Simulation summary

Calculations on V_Si near the Al$_{2}$O$_{3}$/4H-SiC(0001) interface (4.0 Å from the Al$_{2}$O$_{3}$/4H-SiC(000$\bar{1}$) interface (C face, interface 2), on the SiC side, site bonded to 4 C) with HISS (remark: one site in one model; a metastable level in HSE06; the defect moves or rebonds away from this site; includes a wider rearrangement of the stack; involves a charge that breaks a bond of the interface's own; not converged with the cell's size; a broken-symmetry spin state; the same calculation in HSE06 missed its lab check) yield a thermodynamic charge-state transition energy (-1/-2) measured from the valence band top of 4H-SiC of 0.61 eV. Calculations on the (0001) Sc surface (P6$_{3}$/mmc) (slab thickness 15.6 Å, 1×1 surface unit cell, geometry optimized, interplanar distance at the cut 2.59 Å, uppermost Sc atom) with r2SCAN meta-GGA (remark: a lower, probably false magnetic state was set aside) yield a vertical shift from the bulk lattice site (positive towards the vacuum) of -0.04 Å, an in-plane shift Δr$_{∥}$ from the bulk lattice site of 0.00 Å and a minimum Sc-Sc distance of 3.174 Å. Calculations on a Ga atom (bonded to 4 O; 3.06 Å from the defect) at an O vacancy holding one H (charge -1; as H on metal; the missing O was bonded to 2 In, 1 Ga and 1 Zn; nearest metals In at 1.8 Å, In at 2.2 Å, Ga at 2.4 Å, Zn at 2.8 Å and Zn at 3.4 Å) in a-InGaZnO (In:Ga:Zn = 2:1:3) with r2SCAN meta-GGA (remark: such values missed their lab check; a learned potential made the glass; it may ionize in a larger cell; metals trap two of the electrons, and in HSE06 such forms are almost never as stable as charge +1; includes a lasting rearrangement of the glass) yield a ⁷¹Ga C_Q of -8.9 MHz and an EFG tensor asymmetry of 0.53. Calculations on F-covered (15.3 per nm²) rearranged C54-TiSi$_{2}$(001), starting from the bare surface (surface area of 1.57 nm² per cell) with r²SCAN+rVV10 (remark: a rebuilt layer, which a real surface needn't reach) yield a number of back bonds broken in the simulation cell of 47. With r²SCAN+rVV10, we obtain for HF-covered rutile SnO$_{2}$(110) (7.0 HF/nm², initially bare) (surface area of 1.29 nm² per cell) (remark: sensitive to the slab's thickness) a valence band maximum of the slab's upper half relative to vacuum of -8.82 eV and a LUMO level of the upper half of the slab relative to vacuum of -6.05 eV. Calculations on the reaction SiCl2CH3* → CH3* + SiCl2* on Si-terminated Mo5Si3(110) with rev-vdW-DF2 (remark: this method missed its lab check) yield an activation barrier relative to the adsorbed reactant of 1.21 eV. With r²SCAN+rVV10 on r²SCAN geometries, we obtain for an extra W atom in organosilicate glass (SiCOH) with one methyl group to each Si (mean over cells' lowest sites) (remark: not checked against measurements; the glass is a bond-switching model) a (2+/+) defect level above the top of the valence band of 0.96 eV and a (+/0) defect level above the top of the valence band of 2.33 eV. Calculations on an O atom (bonded to 3 In at 2.07 to 2.11 Å) (the higher in coupling of 2 such) in In$_{2}$O$_{3}$ (amorphous) (undefected host, quenched structure no. 7) with r2SCAN meta-GGA (remark: such values missed their lab check; a learned potential made the glass) yield a ¹⁷O NMR quadrupolar coupling parameter C_Q of 4.79 MHz and an EFG tensor asymmetry of 0.41. With HSE06 hybrid DFT, we obtain for a regular Hf-O bond near the interface of HfO2 on GaAs(110) (1.8 Å into the amorphous HfO2 from interface 1, the upper (110) face of GaAs against HfO2, total charge 0, reaction: Hf-O + H2 → Hf-H + H-O) (remark: one path at one site in one model; the reactants have a lower arrangement; not checked against measurements) a ΔE$_{IS}$ vs. neutral site + H$_{2}$(g) of 0.61 eV. Calculations on MgZnO2 (Pmc21) with In on 3.12% of the Mg sites (6.6×10²⁰ cm⁻³) (ordered alloy, periodic array of neutral dopants, at the undoped r2SCAN lattice, no spin-orbit coupling) with TASK on r²SCAN geometries (remark: not checked against measurements) yield a VBM shift upon doping, with host-core alignment of -0.015 eV, an unfolded weight at the valence band edge E$_{v}$ of 98 %, a fraction of the valence band edge state on indium of 0.1 %, a conduction-band shift ΔE$_{c}$ relative to the undoped crystal, aligned at the host cores of -0.267 eV, a spectral weight P$_{Km}$(k) of the conduction band edge state of 90 % and a proportion of the CBM wavefunction residing on In of 10 %. With HSE06 (relaxed in HSE06), we obtain for hydrogen interstitial (H_i) in amorphous In-Sn oxide with In:Sn = 5:1 (remark: a learned potential made the glass; not checked against measurements; the RPA puts such levels lower in energy; some of its traps are shallow in r2SCAN, and may ionise in a larger cell) a σ[ε(+1/-1)] over samples, each charge at its lowest-energy site of 0.20 eV. With HSE06-D3(BJ) on r²SCAN+rVV10 geometries, we obtain for the ZrSSe-on-SnS$_{2}$ bilayer with the ZrSSe layer ordered Se-Zr-S upward, in the intermediate stacking midway between AbC AbC and AbC BcA (sites labeled bottom to top, uppercase for anions and lowercase for cations, strained to the same lattice parameter) (remark: not checked against measurements; sensitive to the layer spacing, which this method didn't relax) a stacking energy relative to AbC AbC of 36.74 meV per unit cell. Calculations on the bond-breaking step NH$_{3}$* → NH$_{2}$* + hydrogen adatom on iridium (111) with a preadsorbed PF$_{3}$ density of 2.9 nm⁻² (in-plane cell area 1.03 nm²) with harmonic transition-state theory on RPBE//rev-vdW-DF2 yield a 200 °C forward rate constant, log10(k/s⁻¹) of -0.6, a 300 °C forward rate constant, log10(k/s⁻¹) of 1.7, a 400 °C forward rate constant, log10(k/s⁻¹) of 3.3 and a base-10 logarithm of the per-site reverse rate constant in s⁻¹ at 300 °C and unit coverages of 6.6. Calculations on the etch step (*Ge)(*GeH)2Ge(OH) + H2O(g) → (*GeH)2Ge(OH)2 + *GeH (H2O breaking the Ge-Ge back bond) on (110) surface of germanium with every outermost atom terminated by a single hydrogen atom (simulation cell of 1.36 nm²) with rev-vdW-DF2//r²SCAN+rVV10 (remark: r2SCAN+rVV10 missed its lab check on barriers; a higher saddle may lie on the way; the saddle covers only part of the step) yield a ΔE‡ relative to the adsorbed reactants of 1.35 eV, an E$_{TS}$ (relative to separated reactants) of 1.00 eV and a backward activation energy E$_{a}$,b of 0.69 eV. With r²SCAN+rVV10, we obtain for a shorted capacitor of polar (Pca21) Hf0.5Zr0.5O2 (001) between Ti-ended TiN(111) electrodes (8 cation planes thick, ordered alloy, rock-salt TiN strained to fit the film, abrupt single-domain model, polarization counted from cubic fluorite, with W in place of the metal of the electrode's first plane at its top interface, polarized away from the top interface, planes counted from the interface that the polarization points away from) (remark: not checked against measurements; the film became distorted at an interface) a layer-projected DOS at the Fermi energy, cation layer 1 of 0.12 per eV per cation, a layer-projected DOS at the Fermi energy, cation layer 2 of 0.0086 per eV per cation, a layer-projected DOS at the Fermi energy, cation layer 3 of 0.00057 per eV per cation, a layer-projected DOS at the Fermi energy, cation layer 4 of 0.00012 per eV per cation, a layer-projected DOS at the Fermi energy, cation layer 5 of 0.00069 per eV per cation and a layer-projected DOS at the Fermi energy, cation layer 6 of 0.010 per eV per cation. Calculations on the ligand transfer O* + CF4 → O-CF3* + F*, which hands F to a top Y atom (originally bonded to 5 O) on clean bixbyite Y$_{2}$O$_{3}$(111) (surface area of 1.94 nm² per cell) with rev-vdW-DF2//r²SCAN+rVV10 (remark: not checked against measurements; the ligand ends on another atom) yield a reaction energy referenced to the separated reactants of -3.16 eV.